First-principles data

[r2SCAN meta-GGA] Rb₂CuCl₂Br₂ (P2₁/c, no. 14), Ag-on-Cu substitution, 1-in-4 replacement (remark: doubtful: the moment doesn't fit the electron count, so bands are partly filled on this k-mesh): total spin moment per cell = 2.394 μB, highest spin magnetic moment among all atomic sites = 0.491 μB
[mBEEF] W-Al compound WAl (Fd3̄m, no. 227), (111) surface, 10.8-Å-thick slab: work function = 4.8 eV
[RPA@r2SCAN] Co₃NiB₄ (cobalt nickel boride) (Cm, no. 8): energy of mixing ΔE_mix (reference states: CoB and NiB, both in space group Cmcm) = -1.277 meV/atom
[OFR2] (001)-oriented Ta₂WGe₃Si₃ surface (C2, no. 5), 19.8-Å-thick slab (remark: doubtful: it includes the strain energy of another functional's geometry): γ_surf = 1.9 J m⁻²
[TM] Ca-Hg compound CaHg₂ (P6/mmm, no. 191): mean density of states in a window of roughly ±0.4 eV centred on EF = 0.483 states/eV per atom
[rev-vdW-DF2] ZrIrP (zirconium iridium phosphide) (P6̄2m, no. 189), (101̄0) surface, 22.1-Å-thick slab: mean density of states in a window of roughly ±0.2 eV centred on EF = 0.558 states/eV per atom
[PET-OMat-S (machine-learned potential)] MgPb₃S₄ (magnesium lead sulfide) (R3̄m, no. 166), neutral missing Pb atom (site 2 of 2), 32-atom supercell, elemental reference states: ΔEf = 2.0 eV
[DFT-LDA] (010)-oriented HgZn₃SSe₃ surface (Cm, no. 8), 4.0-Å-thick slab: ionisation energy = 6.0 eV
[DFT (PBEsol)] Cs₂GeCl₅Br (I4mm, no. 107): C33 = 16.21 GPa, C44 = 7.32 GPa, Poisson's ratio (Hill) = 0.267, longitudinal wave speed cL in a polycrystal = 2.311 km s⁻¹, transverse sound velocity vt of the polycrystalline aggregate = 1.303 km s⁻¹, Debye temperature (elastic) = 138.3 K
[r2SCAN+SOC] BaCu₂P₄ (barium copper phosphide) (Fddd, no. 70), (010) surface, 5.0-Å-thick slab: EA = 3.5 eV
[r2SCAN+D4] C₃N₂H₄I (C2/m, no. 12), sheet, 1 ML: ionisation energy = 5.8 eV
[DFT (PBEsol)] Pu2Rh2In (P4/mbm), (100) surface, 7.4 Å film: γ_surf = 1.5 J m⁻²
[DFT (PBEsol)] Ti4RuIr7Al4 (C2/m), close pair: mean density of states in a window of roughly ±0.4 eV centred on EF = 0.303 states/eV per atom, pair interaction energy (negative = attractive) = 0.022 eV
[rVV10] CrMnSe₄ (chromium manganese selenide) (P2/m, no. 10) (remark: without LO-TO splitting): highest phonon wavenumber at q = 0 (without LO–TO splitting) = 257 cm-1
[sX-LDA] CrGa₂S₄ (chromium gallium sulfide) (P3̄m1, no. 164): calculated band-gap energy = 0.0 eV
[HSE06 hybrid DFT] (100)-oriented Ga₂BN₃ surface (Imm2, no. 44), 4.4-Å-thick slab (remark: doubtful: it includes the strain energy of another functional's geometry): γ_surf = 1.7 J m⁻²
[DFT-LDA] Al6PAs4Sb (Pm): calculated maximum gap around the Fermi energy = 0.803 eV, calculated energy gap between occupied and unoccupied states = 0.803 eV
[r2SCAN meta-GGA] Sc3PdO (Cmcm): mean density of states in a window of roughly ±0.4 eV centred on EF = 0.750 states/eV per atom
[SOGGA] Sr-Ag-Cu compound Sr₆AgCu (P3̄1c, no. 163), Cd-on-Ag substitution, 1-in-4 replacement (remark: doubtful: it includes the strain energy of another functional's geometry): substitution energy E_sub = 0.2 eV
[r2SCAN meta-GGA] Zr₃FeAl₃Si₂ (zirconium iron aluminum silicide) (P31m, no. 157), neutral missing Si atom, 27 atoms per supercell: mean outward NN displacement Δr around the defect = -0.033 angstrom, largest atomic shift in the host crystal = 0.056 angstrom
[HSE06 hybrid DFT] Hf-Ru-Pd-Ga compound HfRuPdGa (I4̄m2, no. 119), (100) surface, 8.4-Å-thick slab: work function = 4.1 eV
[HISS] La₂PdAgGe₂ (lanthanum palladium silver germanide) (P6̄m2, no. 187): calculated band-gap energy = 0.0 eV
[r2SCAN meta-GGA] (010)-oriented monoclinic wolframite-type CuWO₄ surface (P2/c, no. 13), 5.5-Å-thick slab (remark: not the ground state): EA = 6.5 eV
[HSE06 hybrid DFT] Ca-Au-Zn compound CaAuZn₃ (C2/c, no. 15), neutral missing Ca atom, 30 atoms per supercell: mean density of states in a window of roughly ±0.4 eV centred on EF = 0.348 states/eV per atom
[r2SCAN+SOC] La-Au-Sn compound La₅AuSn₂ (Pbam, no. 55), Ge-on-Sn substitution, 1-in-8 replacement (remark: doubtful: it includes the strain energy of another functional's geometry): substitution energy E_sub = 0.2 eV
[DFT (PBEsol)] LuPb2 (I4/mmm), (001) surface, 11.0 Å film (remark: doubtful): mean density of states in a window of roughly ±0.2 eV centred on EF = 0.759 states/eV per atom
[PET-OMAD-S (machine-learned potential)] ordered Ba₀.₅Ca₀.₅As (P6̄m2, no. 187): lowest zone-centre optic mode frequency (negative when imaginary) = 95.24 cm-1
[DFT (PBEsol)] Rh-Ga compound Rh₃Ga₅ (P1̄, no. 2), Cd-on-Ga substitution (site 3 of 5), 1-in-20 replacement: mean density of states in a window of roughly ±0.4 eV centred on EF = 0.280 states/eV per atom
[r2SCAN meta-GGA] ZrFe₂Si (zirconium iron silicide) (Fm3̄m, no. 225), neutral missing Zr atom, 32 atoms per supercell: mean outward NN displacement Δr around the defect = -0.363 angstrom, largest atomic shift in the host crystal = 0.363 angstrom
[rVV10] PbCdSn₂Se₄ (lead cadmium tin selenide) (Pm, no. 6): calculated energy gap between occupied and unoccupied states = 0.000 eV
[DFT (PBEsol)] CsCl-type CoSi: a-axis length = 2.755 angstrom
[r2SCAN meta-GGA] Fe-Co-Pt-Ni compound Fe₃Co₂Pt₃Ni₄ (Pm, no. 6), neutral missing Co atom (next to 4 Fe, 5 Ni and 3 Pt), 24 atoms per supercell: mean density of states in a window of roughly ±0.4 eV centred on EF = 0.599 states/eV per atom, degree of spin polarisation around EF = -44.90 %, total spin moment per cell = 32.03 μB, highest spin magnetic moment among all atomic sites = 3.214 μB